Simulation summary

formula & system & method & remark & result \\
\hline
clean Cu(111) & reaction RuO4 → RuO3* + O* at a full inhibitor layer of 1-octanethiol (bound by OctSH → C8H17S* + ½ H2; 6.1 per nm²), less one molecule per cell,, 1.48 nm² supercell & r2SCAN+rVV10 & not checked against measurements; an unconfirmed saddle; its electronic state is in doubt & energy of the transition state with respect to the separated reactants -2.65 eV; barrier height measured from the adsorbed state 0.53 eV; transition-state energy difference between the inhibited and uninhibited surfaces (inhibited − uninhibited, each at its best site) 0.16 eV \\
clean TiN(100) surface & reaction Mo(CO)6 → Mo(CO)5* + CO* at a full inhibitor layer of trichloro(propyl)silane (bound by Si(nPr)Cl3 → SiC3H7Cl2* + Cl*; 1.7 per nm²), less one molecule per cell,, 1.78 nm² supercell & r2SCAN+rVV10 & not checked against measurements; its electronic state is in doubt & energy of the transition state with respect to the separated reactants -0.49 eV; barrier height measured from the adsorbed state 0.81 eV; transition-state energy difference between the inhibited and uninhibited surfaces (inhibited − uninhibited, each at its best site) 0.59 eV; reaction energy to the adsorbed products, relative to the separated reactants -0.74 eV \\
aminated m-HfO₂(001) with 3.8 bridging NH₂/nm² and 3.8 bridging OH/nm² & reaction O-H* + HfCl4 → O-HfCl3* + HCl at a full inhibitor layer of aniline (bound by aniline + NH2* → C6H6N* + NH3; 3.8 per nm²), less one molecule per cell,, 1.06 nm² supercell & ωB97M-V//r2SCAN+rVV10 & not checked against measurements; from a constrained structure, not a true saddle; the products lie above the transition state; the slab has a lower form & energy of the transition state with respect to the separated reactants -1.16 eV; transition-state energy difference between the inhibited and uninhibited surfaces (inhibited − uninhibited, each at its best site) 0.22 eV \\
clean Ru(0001) & reaction MoO2(acac)2 → C10H13MoO6* + H* (by C-H scission; MoO2(acac)2 = bis(acetylacetonato)dioxomolybdenum), 1.57 nm² supercell & rev-vdW-DF2//r2SCAN+rVV10 & r2SCAN+rVV10 missed its lab check on barriers; a structure isn't fully relaxed & energy of the transition state with respect to the separated reactants -3.07 eV \\
clean Mo(110) & reaction [C6H5N]H* + Al(iBu)3 → [C6H5N]Al(iBu)2* + isobutane (Al(iBu)3 = triisobutylaluminium) at a full inhibitor layer of aniline (bound by aniline → C6H6N* + ½ H2; 2.6 per nm²), 1.54 nm² supercell & r2SCAN+rVV10 & not checked against measurements & energy of the transition state with respect to the separated reactants 0.00 eV; barrier height measured from the adsorbed state 1.14 eV; reaction energy to the adsorbed products, relative to the separated reactants -1.76 eV; energy of the separated products relative to the separated reactants -1.35 eV \\
OH-terminated amorphous Al₂O₃ (7.2 OH nm⁻²) & reaction MoCl5 → MoCl4* + Cl* at a full inhibitor layer of octylphosphonic acid (bound by OctPO3H2 → OctPO3H2*; 4.5 per nm²), 1.11 nm² supercell & optB88-vdW//r2SCAN+rVV10 & not checked against measurements; from a constrained structure, not a true saddle; one patch of a glass that a learned potential made; the reference layer relaxed to a lower form; the slab has a lower form & energy of the transition state with respect to the separated reactants 4.32 eV; barrier height measured from the adsorbed state 5.05 eV; transition-state energy difference between the inhibited and uninhibited surfaces (inhibited − uninhibited, each at its best site) 5.90 eV \\
amorphous Si₃N₄ with F and NH surface densities of 4.3 and 4.3 nm⁻², respectively & reaction N-H* + Ru(EtCp)2 → N-Ru(EtCp)* + EtCpH (Ru(EtCp)2 = bis(ethylcyclopentadienyl)ruthenium), 1.16 nm² supercell & HSE06-D3(BJ)//r2SCAN+rVV10 & r2SCAN+rVV10 missed its lab check on barriers; its edge-sharing tetrahedra may be unusually reactive; one patch of a glass that a learned potential made; the slab has a lower form & energy of the transition state with respect to the separated reactants 1.71 eV \\
amorphous WO3 with 4.1 OH per nm² (a model of tungsten's native oxide) & reaction O-[C5H13O2Si]* + HfCl4 → O-HfCl3* + [C5H13O2Si]Cl at a full inhibitor layer of trimethoxy(propyl)silane (bound by Si(nPr)(OMe)3 + H* → SiC5H13O2* + CH4O; 2.0 per nm²), less one molecule per cell,, 1.46 nm² cell & optB88-vdW//r2SCAN+rVV10 & not checked against measurements; a higher saddle may lie on the way; an unconfirmed saddle; one patch of a glass that a learned potential made & energy of the transition state with respect to the separated reactants 1.00 eV; barrier height measured from the adsorbed state 2.59 eV \\
clean W(110) & reaction AlMe2(OiPr) → AlMe(OiPr)* + Me* (AlMe2(OiPr) = isopropoxodimethylaluminium) at a full inhibitor layer of aniline (bound by aniline → C6H6N* + ½ H2; 2.7 per nm²), 1.48 nm² supercell & r2SCAN+rVV10 & not checked against measurements; an unconfirmed saddle; the inhibitors move aside, over an unknown barrier; the top may be a constrained point on the way into the layer & energy of the transition state with respect to the separated reactants -0.24 eV; barrier height measured from the adsorbed state 1.11 eV; transition-state energy difference between the inhibited and uninhibited surfaces (inhibited − uninhibited, each at its best site) 2.74 eV \\
OH-terminated amorphous SiO₂ (4.1 OH nm⁻²) & reaction Ru(tmm)(CO)3 → Ru(tmm)(CO)2* + CO (Ru(tmm)(CO)3 = tricarbonyl(trimethylenemethane)ruthenium) at a full inhibitor layer of octylphosphonic acid (bound by OctPO3H2 + OH* → PC8H18O3* + H2O; 4.1 per nm²), less one molecule per cell,, 1.45 nm² supercell & ωB97M-V//r2SCAN+rVV10 & not checked against measurements; a higher saddle may lie on the way; from a constrained structure, not a true saddle; one patch of a glass that a learned potential made; the reference layer relaxed to a lower form; the slab has a lower form & energy of the transition state with respect to the separated reactants 1.70 eV; barrier height measured from the adsorbed state 2.33 eV; transition-state energy difference between the inhibited and uninhibited surfaces (inhibited − uninhibited, each at its best site) 0.87 eV \\
clean Co(0001) & reaction [C2H5O]* + MoCl5 → Cl* + [C2H5O]MoCl4* at a full inhibitor layer of ethanol (bound by EtOH → C2H5O* + ½ H2; 5.4 per nm²), 1.47 nm² supercell & optB88-vdW//r2SCAN+rVV10 & not checked against measurements; its electronic state is in doubt; the top may be a constrained point on the way into the layer & energy of the transition state with respect to the separated reactants -1.24 eV \\
native cobalt oxide, modelled as wurtzite CoO(0001) with 5.7 bridging OH/nm² & reaction MoO2Cl2 → MoO2Cl* + Cl* at a full inhibitor layer of butylphosphonic acid (bound by BuPO3H2 → PC4H10O3* + H*; 2.8 per nm²), 1.40 nm² supercell & HSE06-D3(BJ)//r2SCAN+rVV10 & not checked against measurements & energy of the transition state with respect to the separated reactants 0.01 eV; barrier height measured from the adsorbed state 1.29 eV; transition-state energy difference between the inhibited and uninhibited surfaces (inhibited − uninhibited, each at its best site) 2.58 eV; reaction energy to the adsorbed products, relative to the separated reactants -0.92 eV \\